formula	system	theory	remark	result
reaction Ti(N(CH3)2)2Cl2* → Ti(N(CH3)2)Cl2* + N(CH3)2* on Si-terminated C54-TiSi2(111) precovered with 13.9 H per nm²	lateral cell area: 1.36 nm²	harmonic transition-state theory on optB88-vdW//rev-vdW-DF2	the same calculation in rev-vdW-DF2 missed its lab check on clean surfaces' barriers; the surface itself rearranges; the layer rearranges into a higher form than its reference, and a lower one may exist; may include a further rebuilding of the surface; getting through the layer probably has a higher barrier; may be too fast, as any rise to the separated fragments isn't counted	log10 of the forward rate constant in s⁻¹ (200 °C) 2.9; log10 of the forward rate constant in s⁻¹ (300 °C) 3.9; log10 of the forward rate constant in s⁻¹ (400 °C) 4.6; log10 of the reaction probability per collision from the gas (300 °C, if the layer doesn't block it) -6.9
the reaction CH3CO* → CH3* + CO* on Rh(111) precovered with 11.9 O per nm²	1.01 nm² cell	harmonic transition-state theory on rev-vdW-DF2	this method missed its lab check on clean surfaces' barriers	log10 of the forward rate constant in s⁻¹ (200 °C) -0.7; log10 of the forward rate constant in s⁻¹ (300 °C) 1.7; log10 of the forward rate constant in s⁻¹ (400 °C) 3.4; log10 of the backward rate constant in s⁻¹ (300 °C, per site at unit coverages) -2.2
the reaction AlH3(N(CH3)3)* → AlH3* + N(CH3)3* on Mo(110) precovered with 2.9 (CH3)3CN per nm²	1.75 nm² cell	harmonic transition-state theory on RPBE//rev-vdW-DF2	it may split as it lands; only an estimate, as no saddle converged; may be too fast, as any rise to the separated fragments isn't counted	log10 of the forward rate constant in s⁻¹ (200 °C) 7.1; log10 of the forward rate constant in s⁻¹ (300 °C) 8.5; log10 of the forward rate constant in s⁻¹ (400 °C) 9.5
RhH(PF3)2* + H* → Rh(PF3)2* + H2* on RhAl(110) (Al/Rh termination)	-	harmonic transition-state theory on RPBE//rev-vdW-DF2	only an estimate, as no saddle converged	log10 of the forward rate constant in s⁻¹ (200 °C, per site at unit coverages) 9.6; log10 of the forward rate constant in s⁻¹ (300 °C, per site at unit coverages) 10.3; log10 of the forward rate constant in s⁻¹ (400 °C, per site at unit coverages) 10.8; log10 of the backward rate constant in s⁻¹ (300 °C, per site at unit coverages) 11.9
reaction Ir(EtCp)(cod)* → Ir(EtCp)* + cod* on Ir(211) precovered with 7.7 NH per nm²	1.82 nm² cell, cod: 1,5-cyclooctadiene	harmonic transition-state theory on RPBE//rev-vdW-DF2	an adsorbed state may be short-lived; the path may rise further; only an estimate, as no saddle converged; may be too fast, as any rise to the separated fragments isn't counted; the reactant is unbound in this method, so this means little	log10 of the forward rate constant in s⁻¹ (200 °C) -8.7; log10 of the forward rate constant in s⁻¹ (300 °C) -4.8; log10 of the forward rate constant in s⁻¹ (400 °C) -2.1
reaction NiCp(NO)* → Ni(NO)* + (Cp)* on Al-terminated Ni2Al3(10-11)	-	harmonic transition-state theory on rev-vdW-DF2	this method missed its lab check on barriers; it probably has a faster way to split; no saddle, and the path may rise further	log10 of the forward rate constant in s⁻¹ (200 °C) 10.2; log10 of the forward rate constant in s⁻¹ (300 °C) 10.7; log10 of the forward rate constant in s⁻¹ (400 °C) 11.1; log10 of the reaction probability per collision from the gas (300 °C) 0.0
reaction Ru(C6H6)(chd)* → Ru(cyclo[CH2CHCHCHCHCH])(C6H6)* + H* on Ru(10-11)	chd: 1,3-cyclohexadiene	harmonic transition-state theory on optB88-vdW//rev-vdW-DF2	the same calculation in rev-vdW-DF2 missed its lab check on barriers	log10 of the forward rate constant in s⁻¹ (200 °C) 5.4; log10 of the forward rate constant in s⁻¹ (300 °C) 6.8; log10 of the forward rate constant in s⁻¹ (400 °C) 7.7; log10 of the reaction probability per collision from the gas (300 °C) 0.0
amidinate ligand loss Al(Me-amd)(CH3)2* → Al(CH3)2* + Me-amd* on mixed Al/Ru-terminated RuAl(110)	Me-amd: N,N'-dimethylacetamidinate	harmonic transition-state theory on r²SCAN+rVV10//rev-vdW-DF2	the same calculation in rev-vdW-DF2 missed its lab check on barriers; the slab's lower magnetic state isn't used; further bonds break past the saddle	log10 of the forward rate constant in s⁻¹ (200 °C) 10.6; log10 of the forward rate constant in s⁻¹ (300 °C) 11.0; log10 of the forward rate constant in s⁻¹ (400 °C) 11.3; log10 of the backward rate constant in s⁻¹ (300 °C, per site at unit coverages) 8.7; log10 of the reaction probability per collision from the gas (300 °C) 0.0
reaction Al(Me-amd)(CH3)* → Al(Me-amd)* + CH3* on Al/Cu-terminated θ-CuAl2(101)	Me-amd: N,N'-dimethylacetamidinate	harmonic transition-state theory on rev-vdW-DF2	this method missed its lab check on barriers	log10 of the forward rate constant in s⁻¹ (200 °C) 6.1; log10 of the forward rate constant in s⁻¹ (300 °C) 7.4; log10 of the forward rate constant in s⁻¹ (400 °C) 8.3; log10 of the backward rate constant in s⁻¹ (300 °C, per site at unit coverages) 9.7
reaction Mo(N(CH3)2)3(NH)* → Mo(N(CH3)2)2(NH)* + N(CH3)2* on Mo/N-terminated β-Mo2N(001)	-	harmonic transition-state theory on rev-vdW-DF2	this method missed its lab check on barriers	log10 of the forward rate constant in s⁻¹ (200 °C) 4.8; log10 of the forward rate constant in s⁻¹ (300 °C) 6.4; log10 of the forward rate constant in s⁻¹ (400 °C) 7.6; log10 of the backward rate constant in s⁻¹ (300 °C, per site at unit coverages) 7.7
cleavage of hydrogen from surface-bound CHOH, with HCO and H both staying adsorbed, on Mo5Si3(110) terminated by silicon	-	harmonic transition-state theory on r²SCAN+rVV10//rev-vdW-DF2	the same calculation in rev-vdW-DF2 missed its lab check on barriers	log10 of the forward rate constant in s⁻¹ (200 °C) 5.8; log10 of the forward rate constant in s⁻¹ (300 °C) 7.1; log10 of the forward rate constant in s⁻¹ (400 °C) 8.0; log10 of the backward rate constant in s⁻¹ (300 °C, per site at unit coverages) -0.5
Hf(NH)Cl2(ads) → HfNCl2(ads) + H(ads) on HfN(100) with mixed Hf/N termination	-	harmonic transition-state theory on RPBE//rev-vdW-DF2	the barrier may be too low, as DFT didn't follow the whole path	log10 of the forward rate constant in s⁻¹ (200 °C) 2.9; log10 of the forward rate constant in s⁻¹ (300 °C) 4.6; log10 of the forward rate constant in s⁻¹ (400 °C) 5.8; log10 of the backward rate constant in s⁻¹ (300 °C, per site at unit coverages) 3.1